Computed values

compound & theory & remark & result \\
\hline
AlN (10-10) with a HfRh overlayer & r²SCAN with HSE06 band edges & this method failed its lab check & electron barrier 3.04 eV; hole barrier 2.57 eV \\
Nb2GaC (0001) contact on 6H SiC (0001)B & r²SCAN+rVV10 with HSE06 band edges & this method failed a lab check: a barrier's change between two metals on one substrate & electron barrier 0.63 eV; hole barrier 2.28 eV \\
BAs (001) with a Ru2Si overlayer & r2SCAN & - & interface energy 1.14 J/m² \\
a-Ta0.9Ga0.1O2.4/GaN interface & r²SCAN with hybrid band edges & a learned potential made the glass; this method failed a lab check: barrier for electrons & electron barrier 1.333 eV \\